First-principles data

Within MACE-MPA-0 (machine-learned potential), the (100) surface of TiNbGe2Si2 (C2) (4.3 Å film) is found to have a γ_surf of 1.4 J m-2. The (001) surface of rock-salt YAs (Fm-3m) (17.2 Å film) was studied in SevenNet-l3i5 (machine-learned potential), where its γ_surf equals 0.6 J m-2. The (11-20) facet of Pb2CGe (R3m, no. 160) (4.9 Å thick film) was studied in LDA (remark: doubtful: it includes the strain energy of another functional's geometry), where its γ_surf equals 0.9 J m-2. The (001) facet of PtHfSi (Pnma, no. 62) (15.0 Å thick film) was studied in PBEsol, where its γ_surf equals 2.6 J m-2. The (110) facet of chalcopyrite CGSe (I-42d, no. 122) (7.9 Å thick film) was studied in LDA, where its γ_surf equals 0.6 J m-2. Experiment gives Al (Fm-3m) a mean surface energy of 1.1 J/m² (300 K, approximate). The (111) facet of aluminium (9.3 Å thick film) was studied in r2SCAN, where its γ_surf equals 1.0 J m-2. Within PBEsol, the (100) facet of HfCdAs2O8 (I-4m2, no. 119) (6.9 Å thick film) is found to have a γ_surf of 0.5 J m-2. Within PBEsol, the (010) facet of gold sesquioxide (Fdd2, no. 43) (9.6 Å thick film) is found to have a γ_surf of 1.3 J m-2. Within PBEsol, the (010) surface of Ge5STe4 (Cm) (4.1 Å film) (remark: doubtful: it includes the strain energy of another functional's geometry) is found to have a γ_surf of 0.3 J m-2. The (10-10) surface of Ta2NbC3 (P-3m1) (8.2 Å film) was studied in LDA (remark: doubtful: it includes the strain energy of another functional's geometry), where its γ_surf equals 3.9 J m-2. The (010) surface of orthorhombic PtSi (Pnma) (3.6 Å film) was studied in LDA (remark: doubtful: it includes the strain energy of another functional's geometry), where its γ_surf equals 1.5 J m-2. Within MACE-MPA-0 (machine-learned potential), the (100) facet of alpha-tungsten silicide (8.1 Å thick film) is found to have a γ_surf of 2.8 J m-2. The (11-20) facet of AlGaN2 (R3m, no. 160) (7.8 Å thick film) was studied in PBEsol, where its γ_surf equals 2.2 J m-2. Within PET-MAD-S 1.6 (machine-learned potential), the (11-20) surface of Y4CdAs4S (R3m) (9.0 Å film) is found to have a γ_surf of 0.7 J m-2. The (11-20) facet of GaInN2 (P3m1, no. 156) (10.1 Å thick film) was studied in PET-OMat-S (machine-learned potential), where its γ_surf equals 1.2 J m-2. Experimentally, SiO2 (amorphous) has a mean surface energy of 0.26 J/m² (siloxane (Si-O-Si) surface). Within PBE, the (100) facet of alpha-cristobalite silicon(IV) oxide (P41212, no. 92) (10.1 Å thick film) (remark: doubtful: it includes the strain energy of another functional's geometry) is found to have a γ_surf of 2.0 J m-2.